{"compound": "PtCu3Al6", "space_group": "P3m1", "system": "+1.2% biaxial strain in the (0001) plane", "method": "AM05", "electronic density of states near the Fermi level (within about 0.2 eV) [states/eV per atom]": 0.287}
{"compound": "PtBa₄", "space_group": "No. 221", "method": "MS-B86bl", "electronic density of states near the Fermi level (within about 0.2 eV) [states/eV per atom]": 0.775}
{"compound": "GaCu₂Hf₂SiAs₂", "space_group": "No. 115", "method": "DFT-PBEsol", "electronic density of states near the Fermi level (within about 0.2 eV) [states/eV per atom]": 0.233, "G_VRH [GPa]": 77.95, "E_Hill [GPa]": 196.5, "elastic stiffness c11 [GPa]": 238.0, "elastic stiffness c12 [GPa]": 107.8, "elastic stiffness c13 [GPa]": 94.12}
{"compound": "Zr₄TiHfSi₄", "space_group": "No. 83", "system": "+2% biaxial strain parallel to (001), zero out-of-plane strain", "method": "r2SCAN+SOC", "electronic density of states near the Fermi level (within about 0.2 eV) [states/eV per atom]": 0.834, "ΔE vs. the undeformed cell [meV per atom]": 15.08, "average in-plane normal stress (+ tensile, − compressive) [GPa]": 6.404}
{"compound": "In2Te", "space_group": "Cmcm", "method": "r2SCAN+D3(BJ)", "electronic density of states near the Fermi level (within about 0.2 eV) [states/eV per atom]": 0.351}
{"compound": "Y2BiO2", "space_group": "I4/mmm", "system": "+3.6% uniaxial strain along [100]", "method": "SCAN", "electronic density of states near the Fermi level (within about 0.2 eV) [states/eV per atom]": 0.119}
{"compound": "Ga₃CoSc₃Ge₂", "space_group": "No. 189", "system": "uniaxial strain ∥ [11̄00]: -0.75%", "method": "DFT (LDA)", "electronic density of states near the Fermi level (within about 0.2 eV) [states/eV per atom]": 0.322}
{"compound": "Ni₄Pd₅", "space_group": "No. 71", "system": "ε = +2% along [100], all other strain components zero", "method": "DFT (r2SCAN)", "electronic density of states near the Fermi level (within about 0.2 eV) [states/eV per atom]": 0.901, "spin polarisation near the Fermi level [%]": -69.92, "largest atomic spin magnetic moment [Bohr magnetons]": 1.031, "ΔE vs. the undeformed cell [meV per atom]": 3.811, "uniaxial stress (tension positive) [GPa]": 4.824}
{"compound": "Ni₄Ta₃", "space_group": "No. 139", "system": "ε = +2% along [100], all other strain components zero", "method": "TM", "electronic density of states near the Fermi level (within about 0.2 eV) [states/eV per atom]": 0.510}
{"compound": "C15 Mo₂Zr", "space_group": "No. 227", "method": "DFT-PBEsol", "electronic density of states near the Fermi level (within about 0.2 eV) [states/eV per atom]": 0.556, "G_VRH [GPa]": 59.91, "E_Hill [GPa]": 163.6, "elastic stiffness c11 [GPa]": 271.0, "elastic stiffness c12 [GPa]": 168.5, "elastic stiffness c44 [GPa]": 66.49, "lab value": "shear modulus = 66.1 GPa (C15 Laves, polycrystal, sample with 5% Mo, corrected for porosity, ultrasonic pulse-echo)"}
{"compound": "BiTeSe₃", "space_group": "No. 11", "system": "at a pressure of 2 GPa", "method": "DFT (r2SCAN)", "electronic density of states near the Fermi level (within about 0.2 eV) [states/eV per atom]": 0.301}
{"compound": "GaAu₂RhSc₄", "space_group": "No. 166", "system": "at a pressure of 3 GPa", "method": "DFT (r2SCAN)", "electronic density of states near the Fermi level (within about 0.2 eV) [states/eV per atom]": 0.580}
{"compound": "CoTa", "space_group": "No. 221", "system": "-2% biaxial strain parallel to (001)", "method": "DFT (r2SCAN)", "remark": "not the ground state", "electronic density of states near the Fermi level (within about 0.2 eV) [states/eV per atom]": 0.331, "average vF [10⁵ m/s]": 4.719, "spin polarisation near the Fermi level [%]": 39.97, "largest atomic spin magnetic moment [Bohr magnetons]": 1.662}
{"compound": "Ga₄SSe₅", "space_group": "No. 12", "method": "hybrid DFT (HSE06)", "electronic density of states near the Fermi level (within about 0.2 eV) [states/eV per atom]": 0.043}
{"compound": "Mo3Co2Ni", "space_group": "P-6m2", "method": "DFT (r2SCAN)", "electronic density of states near the Fermi level (within about 0.2 eV) [states/eV per atom]": 1.003, "spin polarisation near the Fermi level [%]": -11.66, "largest atomic spin magnetic moment [Bohr magnetons]": 1.227}
{"compound": "AlFeSi₂", "space_group": "No. 63", "system": "uniaxial strain ∥ [001]: +4.5%", "method": "TPSS", "electronic density of states near the Fermi level (within about 0.2 eV) [states/eV per atom]": 0.368}